Calculated properties

crystal	space group	system	functional	remark	result	measured
Li8N2Se	I41md, No. 109	-	r2SCAN	-	frequency of the strongest IR mode 455 cm-1; integrated molar absorption coefficient of the strongest IR band 1973 km/mol; sum of IR intensities 6053 km/mol; max. polar LO freq. 713 cm-1	-
potassium metal (K)	Im-3m, No. 229	-	r2SCAN	-	max. phonon frequency 79 cm-1; average phonon frequency 51 cm-1; Debye temperature from the first moment of the phonon density of states 99 K; largest gap in the vibrational density of states (VDOS) 0 cm-1; zero-point energy correction 9.6 meV/atom; specific heat cv at 298 K 0.634 J/(g K)	Debye temperature 91 K (bcc)
mercury zinc telluride HgZn2Te3	Cc, No. 9	-	r2SCAN+rVV10	-	average phonon frequency of the Hg atoms 62 cm-1; average phonon frequency of the Zn atoms 137 cm-1; average phonon frequency of the Te atoms 115 cm-1	-
barium manganese tin fluoride BaMnSnF6	P3, No. 143	-	r2SCAN+U	-	u_rms,∥c(F, 298 K) 0.137 Å; rms displacement of F perpendicular to c at 298 K 0.139 Å	-
chalcopyrite magnesium silicon nitride	-	-	r2SCAN	signs depend on the cell's orientation	piezoelectric coefficient d14 2.8 pC/N; piezoelectric coefficient d36 10.2 pC/N	-
GaPdTeO6	C2/c, No. 15	-	r2SCAN	-	mean Pd on-site force constant 306 N/m; mean Ga on-site force constant 284 N/m; mean Te on-site force constant 675 N/m; mean O on-site force constant 237 N/m	-
Sn3As4	P-43m	-	r2SCAN	signs depend on the cell's orientation	NLO coefficient d14 281 pm/V	-
MnMgTeO6	P-31c, No. 163	at T = 300 K	r2SCAN+U	-	phonon frequency below which 50% of the heat is carried for a grain size of 100 nm 115 cm-1; phonon frequency below which 90% of the heat is carried for a grain size of 100 nm 270 cm-1	-
γ-copper(II) molybdate	P-1, No. 2	at T = 300 K	r2SCAN	-	κL along a 3.6 W/(m·K); phonon thermal conductivity along b 1.9 W/(m·K); LTC along the c-axis 2.5 W/(m·K)	-
BaAu2SiTe4	I222	at 300 K	r2SCAN+rVV10	-	100 × F_cubic/F_harmonic at classical thermal displacements 23; percentage contribution of four-phonon processes to the scattering of heat-carrying phonons 25; percentage of lattice thermal conductivity from wave-like tunnelling 14	-
magnesium palladium oxide Mg2PdO4	Imma, No. 74	-	r2SCAN	-	phonon contribution to the Helmholtz free energy (T = 50 K) 76 meV/atom; phonon contribution to the Helmholtz free energy (T = 100 K) 75 meV/atom; phonon contribution to the Helmholtz free energy (T = 200 K) 70 meV/atom; phonon contribution to the Helmholtz free energy (T = 298 K) 58 meV/atom; phonon contribution to the Helmholtz free energy (T = 600 K) -12 meV/atom; phonon contribution to the Helmholtz free energy (T = 1000 K) -159 meV/atom	-
AlTa3C2 MAX phase	-	n-type carriers	HSE06 + SOC	-	S (300 K, doping 1e+18 cm⁻³) -19 μV/K; S (300 K, doping 1e+19 cm⁻³) -23 μV/K; S (300 K, doping 1e+20 cm⁻³) -43 μV/K; S (300 K, doping 1e+21 cm⁻³) -41 μV/K	-